First-principles data

LaF2Cl (#166) was studied in rVV10, where its calculated VBM–CBM gap equals 4.31 eV.
ordered Mo0.5W0.5V2 (#216) was studied in HSE06, where its calculated VBM–CBM gap equals 0.00 eV.
AuK4Br2Cl (#10) was studied in PBEsol, where its calculated VBM–CBM gap equals 3.27 eV.
Within r²SCAN+SOC, M-type TaLuO4 (ε_biax = -2.4% in the (001) plane, all other strains zero) is found to have a calculated VBM–CBM gap of 4.43 eV.
scandium vanadium nitride (ScV2N2) (#71) was studied in HSE06, where its calculated VBM–CBM gap equals 0.00 eV.
Within PBEsol, Ga2In2P3As (#160) is found to have a calculated VBM–CBM gap of 0.21 eV.
NaLiAgP (F-43m) was studied in HSE06, where its calculated VBM–CBM gap equals 0.74 eV.
GeS2 (#122) (biaxial ε∥ = +1.5%, (001) plane) was studied in HSE06, where its calculated VBM–CBM gap equals 3.81 eV. Experiment gives unstrained GeS2 (phase not stated) a band gap of 3.4 eV.
gold tin antimonide (AuSnSb) (#156) was studied in PBEsol, where its calculated VBM–CBM gap equals 0.00 eV.
Within vdW-DF3-opt2, zirconium carbide (Zr3C) (#12) is found to have a calculated VBM–CBM gap of 0.00 eV.
Within AM05, AgLaSeS (#156) is found to have a calculated VBM–CBM gap of 1.77 eV.
zinc mercury tungsten oxide (Zn3HgW2O8) (#1) (-2.4% [001] uniaxial strain) was studied in rev-vdW-DF2, where its calculated VBM–CBM gap equals 1.24 eV.
GaInNAs (#160) was studied in r2SCAN, where its calculated VBM–CBM gap equals 0.00 eV.
Within r²SCANh, gallium niobium oxide (GaNbO4) (#216) (-0.75% [110] uniaxial strain) is found to have a calculated VBM–CBM gap of 6.42 eV.
Within HSEsol, calcium lead telluride (CaPb2Te3) (#71) is found to have a calculated VBM–CBM gap of 1.56 eV.
BaZrO3 (I4/mcm) (+1.5% shear strain between [110] and [001]) was studied in HSE06, where its calculated VBM–CBM gap equals 4.68 eV. As measured, unstrained BaZrO3 (cubic perovskite, Pm-3m) has a band gap of 5.3 eV.
Hg2Mg3S5 (R3m) was studied in GW (G₀W₀@r²SCAN), where its calculated VBM–CBM gap equals 2.01 eV.
Within HSEsol, Ga6InAs5Sb2 (#44) (biaxial ε∥ = +1%, (001) plane) is found to have a calculated VBM–CBM gap of 0.55 eV.
gold aluminum sulfide (AuAlS2) (#166) was studied in HSE06+D3(BJ), where its calculated VBM–CBM gap equals 2.43 eV.
Within LDA, ordered W0.4Mo0.6 (#69) is found to have a calculated VBM–CBM gap of 0.00 eV.
ordered Mg0.5Zn0.5Se (#160) was studied in evGW0@r²SCAN, where its calculated VBM–CBM gap equals 3.34 eV.
Within HSE06, Zn2CuNiAu2Ti2 (#115) is found to have a calculated VBM–CBM gap of 0.00 eV.
Within HISS, titanium oxide (TiO2) (#33) (+2% [010] uniaxial strain) is found to have a calculated VBM–CBM gap of 5.73 eV. As measured, unstrained TiO2 (phase not stated) has a band gap of 3.0 eV (bulk).
Within r2SCAN, indium gallium aluminum phosphide (InGaAlP3) (#156) (biaxial ε∥ = +0.5%, (0001) plane) is found to have a calculated VBM–CBM gap of 1.49 eV.
Within DD-RSH-CAM, MgZnZrTiN4 (P2/m) is found to have a calculated VBM–CBM gap of 1.98 eV.
palladium nickel silicide (PdNi3Si4) (#38) (ε_biax = +2% in the (100) plane, all other strains zero) was studied in HSE06, where its calculated VBM–CBM gap equals 0.00 eV.
ordered In0.6Ga0.4As (#160) (ε_biax = +3% in the (0001) plane, all other strains zero) was studied in revTPSS (remark: doubtful: the gap is so narrow that the bands may be crossed or inverted), where its calculated VBM–CBM gap equals 0.07 eV.
potassium manganese hydride (K2MnH5) (#123) was studied in PBEsol (remark: not the ground state), where its calculated VBM–CBM gap equals 0.00 eV.
Within optB88-vdW, HfZrN2Se (C2/m) is found to have a calculated VBM–CBM gap of 0.52 eV.
Within HISS, ordered Sn0.5Ge0.5 (#187) (uniaxial strain ∥ [0001]: +1.5%, transverse dimensions constant) is found to have a calculated VBM–CBM gap of 0.00 eV.
titanium tantalum silicide (TiTaSi) (#129) was studied in PBEsol+SOC, where its calculated VBM–CBM gap equals 0.00 eV.
Within GLLB-SC, Zr2TiS3Se3 (#156) is found to have a calculated VBM–CBM gap of 0.81 eV.